Calculations on ordered Hf0.5Zr0.5O2 [Cmmm] with SCAN (remark: doubtful: it includes the strain energy of another functional's geometry) yield a relative total energy (Pban phase taken as zero) of 19.40 meV per atom.